Calculated properties

Sr8Ag3Au2 (Cmmm)
functional: r²SCAN
real part of the dielectric function at 633 nm: -9.0
imaginary part of the dielectric function at 633 nm: 6.6

Ba2AgZn2 (Amm2)
functional: r²SCAN
formation energy: -0.18 eV atom⁻¹

Ho2CdS4 (Fd-3m)
functional: GW (G0W0 from r²SCAN)
remark: 4f levels left out
calculated band gap: 2.64 eV

RbGd3F10 (P6_3mc)
functional: r²SCAN
T_CW: -1.1 K

Sc2Ir3In (P-3m1)
functional: r²SCAN
volume-normalised absorption cross-section of a small spherical particle in water over 400–700 nm: 18 μm²/μm³
volume-normalised absorption cross-section of a small spherical particle in water over 700–1350 nm: 4.0 μm²/μm³

Ni3InGa2 (P6/mmm)
functional: r²SCAN
Ni 3d PDOS per atom integrated over occupied states: 8.9
centroid of the occupied Ni 3d PDOS (E_F = 0): -2.11 eV
In 5s PDOS per atom integrated over occupied states: 1.3
centroid of the occupied In 5s PDOS (E_F = 0): -5.62 eV
In 5p PDOS per atom integrated over occupied states: 1.9
centroid of the occupied In 5p PDOS (E_F = 0): -3.53 eV

Li2IrAgH6 (P-3m1)
functional: r²SCAN shifted to the HSE06 gap
real part of the refractive index at 589 nm with the electric field perpendicular to c: 1.98
RI at 589 nm (along c): 2.15

Zr2Cu2Au (P4/mbm)
functional: r²SCAN
unscreened Drude plasma energy: 3.61 eV
smallest eigenvalue of the unscreened plasma frequency tensor: 2.60 eV
energy of the lowest plasmon mode: 14.78 eV
solar absorptivity of the opaque material: 47 %
visible transmittance T_vis at a film thickness of 10 nm: 29 %
spectral width of the indefinite-permittivity range: 0.00 eV